PBE gives rock salt CsBr [Fm-3m, no. 225] (ε$_{biax}$ = -3% in the (001) plane) an E(ε) − E(0) of 8.529 meV per atom and a half-trace of the in-plane stress tensor (compression negative) of -0.989 GPa. PBEsol predicts that rhombohedral PbSn [R-3m, no. 166] (ε$_{biax}$ = +1.5% in the (10-10) plane) (remark: doubtful) has an E(ε) − E(0) of 0.636 meV per atom. PBEsol predicts that δ-MoN [P63mc] (-4.5% uniaxial strain along [0001]) has an E(ε) − E(0) of 38.93 meV per atom and a longitudinal stress in uniaxial tension (+) or compression (−) of -26.62 GPa. PET-MAD-S 1.6 (machine-learned potential) predicts that monoclinic LuTiO$_{3}$Cl [C2/m, no. 12] (ε$_{biax}$ = +0.8% in the (010) plane) has an E(ε) − E(0) of 0.867 meV per atom and a half-trace of the in-plane stress tensor (compression negative) of 1.187 GPa. PBEsol gives orthorhombic CuCo$_{2}$O$_{2}$S$_{2}$ [Imma, no. 74] (+1% strain along the [001] axis, no transverse cell relaxation) an E(ε) − E(0) of 0.660 meV per atom and a longitudinal stress in uniaxial tension (+) or compression (−) of 2.040 GPa. MACE-MPA-0 (machine-learned potential) gives low quartz (SiO$_{2}$) ([0001] axis strained uniaxially by +1%) an E(ε) − E(0) of 0.375 meV per atom and a longitudinal stress in uniaxial tension (+) or compression (−) of 0.907 GPa. LDA gives trigonal Hf$_{3}$S$_{4}$Se$_{2}$ [P-3m1, no. 164] ((0001) plane strained biaxially by +2%, remaining dimensions unchanged) an E(ε) − E(0) of 6.918 meV per atom and a half-trace of the in-plane stress tensor (compression negative) of 2.853 GPa. SevenNet-l3i5 (machine-learned potential) gives SiGe7 [P-43m] (-0.5% biaxial strain in the (001) plane) an E(ε) − E(0) of 0.383 meV per atom and a half-trace of the in-plane stress tensor (compression negative) of -0.530 GPa. PBEsol predicts that GaAlN2 [P3m1] (+2% biaxial strain in the (0001) plane) has an E(ε) − E(0) of 11.44 meV per atom and a half-trace of the in-plane stress tensor (compression negative) of 8.259 GPa. bond-order (force field) predicts that orthorhombic Cd$_{2}$ZnTe$_{3}$ [Cmc2$_{1}$, no. 36] (ε$_{biax}$ = +1% in the (010) plane) has an E(ε) − E(0) of 1.462 meV per atom and a half-trace of the in-plane stress tensor (compression negative) of 0.741 GPa. r²SCAN gives monoclinic ordered Sn$_{0.25}$Ge$_{0.75}$Se [C2/m, no. 12] (ε$_{biax}$ = -0.5% in the (001) plane) an E(ε) − E(0) of 0.523 meV per atom and a half-trace of the in-plane stress tensor (compression negative) of -0.624 GPa. PBEsol predicts that monoclinic Ga$_{2}$In$_{2}$AsSb$_{3}$ [Pm, no. 6] (ε$_{biax}$ = -2% in the (100) plane) has an E(ε) − E(0) of 8.903 meV per atom and a half-trace of the in-plane stress tensor (compression negative) of -2.242 GPa.